Compound; Symmetry; Functional; Density [g/cc]; Atomization energy per atom [eV per atom]
KLaTe2; R-3m; r²SCAN; 4.58; 4.10